First-principles data

At the B2GP-PLYP-D3(BJ)//ωB97X-D3(BJ) level, the gas-phase ion-pair formation e⁻ + Rh(C2H4) → Rh⁻ + C2H4⁺ + e⁻ (remark: not checked against measurements; an atom's spin-orbit lowering may be too small) shows a thermochemical threshold E_th(0 K) of 11.18 eV. According to PBE0-D3(BJ)//ωB97X-D3(BJ), electron-impact ion-pair formation from gas-phase Zr(GeH3)Cl3 yielding ZrCl3⁺ and GeH3⁻ (remark: not checked against measurements) has a thermochemical threshold E_th(0 K) of 8.56 eV.